{"formula": "gaseous Co(O)H", "case": "name: hydridooxocobalt", "xc": "ωB97M-V//ωB97X-D3(BJ)", "H 1s contribution to the hole orbital after ionisation without geometry relaxation [%]": 55, "O 2p contribution to the hole orbital after ionisation without geometry relaxation [%]": 28, "Co 4s contribution to the hole orbital after ionisation without geometry relaxation [%]": 13, "r_rms (ionized orbital, vertical ionization) [Å]": 1.7}